DFT results

Compound, Case, Method, Quadrupole coupling eQVzz/h of ¹⁴N [MHz], Net spin on the atom (in its Voronoi cell) [electrons]
w-aluminum nitride, "Se on the N site, charge 0, spin 1/2, about Cs symmetry, nucleus: N with 4 Al at 1.88 to 1.89 Å, 1.89 Å from the atom with the most spin", r²SCAN on HSE06 geometries, -0.47, 0.036